With PBE+rVV10L, we obtain for 2H-SnS<sub>2</sub> (-2% [11-20] uniaxial strain) an energy relative to the unstrained cell of 3.437 meV/atom and a uniaxial stress, positive in tension of -2.366 GPa.
With DFT (PBEsol), we obtain for tetragonal Ni<sub>6</sub>GeSi (No. 123) ((001) plane strained biaxially by -2%) an energy relative to the unstrained cell of 9.121 meV/atom and a mean in-plane stress, positive in tension of -7.283 GPa.
With SevenNet-0 (machine-learned potential), we obtain for trigonal Ni<sub>9</sub>Fe<sub>2</sub>Mn (No. 164) (+1.5% [1-100] uniaxial strain, lateral dimensions fixed) an energy relative to the unstrained cell of 2.167 meV/atom and a uniaxial stress, positive in tension of 4.074 GPa.
Calculations on SnPtS4 (P2/m) (+1% biaxial strain in the (100) plane) with PET-OMat-S+D3(BJ) (machine-learned potential) yield an energy relative to the unstrained cell of 2.211 meV/atom and a mean in-plane stress, positive in tension of 1.773 GPa.
Calculations on trigonal ZrPCl (No. 156) ((0001) plane strained biaxially by -1.6%) with DFT-LDA yield an energy relative to the unstrained cell of 5.012 meV/atom and a mean in-plane stress, positive in tension of -2.329 GPa.
With PET-OMat-S (machine-learned potential), we obtain for B20 RuSi (+3% [111] uniaxial strain) an energy relative to the unstrained cell of 10.99 meV/atom and a uniaxial stress, positive in tension of 8.570 GPa.
Calculations on orthorhombic NiIrRu<sub>2</sub> (No. 25) (+1.5% [100] uniaxial strain) with PET-OMat-S (machine-learned potential) yield an energy relative to the unstrained cell of 3.138 meV/atom and a uniaxial stress, positive in tension of 4.905 GPa.
Calculations on trigonal Te (P3121) (+0.75% biaxial strain in the (11-20) plane) with PBE+D3(BJ) yield an energy relative to the unstrained cell of 0.971 meV/atom and a mean in-plane stress, positive in tension of 0.637 GPa.